{"formula": "orthorhombic antipolar Hf₀.₅Zr₀.₅O₂ (space group No. 61, Pbca) containing calcium on 3.12% of its cation sites and charge-balancing oxygen vacancies on 1.56% of its O sites", "case": "epitaxial constraint: polar phase (111), biaxial strain 0%, orientation of lowest energy for this phase, 1 SQS, Zr₁₆Hf₁₅CaO₆₃", "xc": "r2SCAN+rVV10", "mean Bader charge on Ca atoms [e]": 1.58, "mean Bader charge on Hf atoms [e]": 2.73, "mean Bader charge on Zr atoms [e]": 2.69, "mean Bader charge on O atoms [e]": -1.36}